DFT results

- TiO2 (space group Pnma): DFT (r2SCAN) calculated electronic band gap 3.55 eV [expt.: TiO2 (phase not stated): band gap = 3.2 eV (bulk)]
- Ge2BiSb3Te8 (space group Pm): r2SCAN+rVV10 calculated electronic band gap 0.24 eV
- rock salt zinc(II) oxide(001) slab (space group Fm-3m), 6.4 Å thick film: PBE+D3(BJ) calculated electronic band gap 0.73 eV [expt.: bulk ZnO (phase not stated): band gap = 3.37 eV (direct, bulk, approximate)]
- C40 tungsten disilicide(0001) slab, 8.8 Å thick film: hybrid DFT (HSE06) calculated electronic band gap 0.00 eV [expt.: WSi2 (hexagonal, P6222): band gap = 0.4 eV (film, from temperature dependence of resistivity, resistivity versus temperature)]
- silicon dioxide (space group I41/amd): DFT (r2SCAN) calculated electronic band gap 6.99 eV [expt.: SiO2 (phase not stated): band gap = 9.0 eV (300 K)]
- wurtzite GaN (space group P63mc), (10-10) surface, 11.0 Å film: DFT-LDA calculated electronic band gap 1.63 eV [expt.: bulk GaN (wurtzite, P63mc): band gap = 3.39 eV (298 K)]
- boron phosphide (space group P63/mmc), 2D sheet, 1L nanosheet: DFT (r2SCAN) calculated electronic band gap 1.10 eV [expt.: bulk BP (adamantine, F-43m): band gap = 2.0 eV (300 K)]
- cubic CsO4Cl(001) slab, 12.1 Å thick film: DFT (PBEsol) calculated electronic band gap 5.39 eV
- BeCdHgSe3(11-20) slab (space group P3m1), 6.1 Å thick film: GLLB-SC calculated electronic band gap 2.59 eV
- orthorhombic germanium monosulfide (space group Pnma): PBE0@PBE calculated electronic band gap 2.62 eV [expt.: band gap = 1.77 eV (298 K)]
- Li3AgCl3Br (space group I4mm), (100) surface, 7.8 Å film: DFT (PBEsol) calculated electronic band gap 2.88 eV
- InGa3Se4 (space group P21/m): HSE06@PBE calculated electronic band gap 1.47 eV